Calculated properties

[DFT (r2SCAN)] HfN in Fm-3m, (111) surface, 15.7 Å slab, with a stepped cut in a cell of 3.20 × 5.54 Å (remark: r2SCAN probably overstates the clean faces' magnetism): WF = 4.81 eV [experimental value: HfN (Fm-3m): work function = 3.7 eV]